Crystal & Space group & System & Functional & Result \\
\hline
Ti5Ge3O & P63/mcm, no. 193 & - & PBEsol & DOS near EF (about ±0.4 eV) 0.567 states/eV per atom \\
Rh3Pd intermetallic & P4/mmm, no. 123 & Ru replacing Rh (next to 12 Rh), 1 in 24 & PBEsol & energy of substitution -0.13 eV \\
K4HClBr2 & P2/m, no. 10 & neutral Cu in an interstitial position, 32-atom cell, from the pure elements & HSE06 & ΔEf 1.88 eV \\
diarsenic triselenide (As2Se3) & C2/m, no. 12 & freestanding sheet, 1 layer & rev-vdW-DF2 & cleavage energy Ecl 0.40 J/m² \\